According to PBE0-D3(BJ), the gas-phase reaction RuH2(CO)4 → RuH(CO)4 + H has a Ru-H bond distance to the departing ligand in the reactant complex of 1.634 Å, a total WMBO to the leaving ligand of 0.55, a compliance-based force constant of the bond that breaks of 222 N/m, a QTAIM charge of the leaving ligand in the reactant of -0.17 e and a vertical electronic dissociation energy (unrelaxed fragments) of 313 kJ/mol.